Calculated properties

1. La4NiPdSn8 (Cm): SOGGA (remark: doubtful: it includes the strain energy of another functional's geometry) formation energy -0.78 eV per atom
2. SrNi2Ga2 (I4/mmm): DFT (LDA) (remark: doubtful: it includes the strain energy of another functional's geometry) formation energy -0.41 eV per atom
3. Mn4GaSn3 (R3): DFT-PBEsol formation energy 0.10 eV per atom
4. Nb3S (Pm-3n): DFT-HSE06 formation energy -0.25 eV per atom
5. Ta2WTiSe8 (P-6m2): vdW-DF3-opt1 (remark: doubtful: it includes the strain energy of another functional's geometry) formation energy -0.80 eV per atom
6. WBO4 (I-4): WC formation energy -1.95 eV per atom
7. Nb3VAu2 (P1): DFT-HSE06 formation energy -0.10 eV per atom
8. Ti4FeAl2O (P-3m1): DFT-PBEsol formation energy -0.88 eV per atom
9. Hf3CuCo2 (P-3m1): DFT-r2SCAN (remark: doubtful: it includes the strain energy of another functional's geometry) formation energy -0.31 eV per atom
10. MgAg2SnTe3Se (Amm2), Cm order with 42% unlike pairs: r2SCAN+rVV10 (remark: doubtful: it includes the strain energy of another functional's geometry) formation energy -0.38 eV per atom
11. InGaAl4N2As4 (C2/m): vdW-DF-cx (remark: doubtful: it includes the strain energy of another functional's geometry) formation energy -0.28 eV per atom
12. Ti4ReCo (Cmmm): MACE-MPA-0 (machine-learned potential) formation energy -0.28 eV per atom
13. Ge2CuS3 (P-3m1): WC formation energy -0.26 eV per atom
14. AlGaSnBi2 (P4_2/mmc): DFT-HSE06 (remark: doubtful: it includes the strain energy of another functional's geometry) formation energy 0.19 eV per atom
15. MoSnS4 (Pmmn): DFT-PBEsol (remark: doubtful: it includes the strain energy of another functional's geometry) formation energy -0.40 eV per atom
16. CdAg3 (Cmcm): DFT-r2SCAN formation energy -0.03 eV per atom
17. Ge2Si (I4/mcm): AM05 (remark: doubtful: it includes the strain energy of another functional's geometry) formation energy 0.31 eV per atom
18. Ta4ZnSnC2 (P-6m2): RPA@r2SCAN formation energy -0.43 eV per atom
19. Bi2SbTe4 (Imma): optB86b-vdW (remark: doubtful: it includes the strain energy of another functional's geometry) formation energy -0.12 eV per atom
20. Cu2InSn (Pmmn), started as P21/m: rVV10 (remark: doubtful: it includes the strain energy of another functional's geometry) formation energy 0.04 eV per atom
21. Hg4Se2STe (I-42m): DFT-PBEsol formation energy -0.17 eV per atom
22. Rb2VI5Br (I4mm): DFT-HSE06 formation energy -1.20 eV per atom
23. MnCr6Al6 (Immm): DFT-PBEsol (remark: doubtful) formation energy 0.09 eV per atom
24. RuSn2 (Fm-3m): RPA@r2SCAN formation energy -0.07 eV per atom